First-principles data

At the MN15 level, GeSi<sub>5</sub> in P3m1 shows a calculated band gap of 2.26 eV.